Computed values

| formula | space group | theory | result |
|---|---|---|---|
| Te4As3PSe2 | Cm | GW (G0W0 from r2SCAN) | calculated electronic band gap 0.68 eV |
| Zn2SnGeBi4 | I-4 | SevenNet-l3i5 (machine-learned potential) | bulk modulus B0 36 GPa |
| tetragonal Sr2AuO4 | #139 | WC | calculated electronic band gap 0.00 eV |
| Sc6Co4NiPd | I4/mmm | PET-OMat-S (machine-learned potential) | bulk modulus B0 109 GPa |